First-principles data

amorphous InGaZnO4, In atom (bonded to 5 O; to 6 O without the defect; 2.53 Å from the defect) at an O vacancy (charge +2; the missing O was bonded to 2 In, 1 Ga and 1 Zn; nearest metals Zn at 2.5 Å, In at 2.5 Å, Ga at 2.7 Å, In at 2.8 Å and Zn at 3.1 Å); LAK on r²SCAN geometries (remark: such values missed their lab check, which had only other elements; a learned potential made the glass); ¹¹⁵In C_Q 301 MHz